Simulation summary

Calculations on rhombohedral BaBiO3 (space group R-3) (-2% uniaxial strain along [0001]) with r²SCAN yield a computed smallest direct gap of 1.288 eV.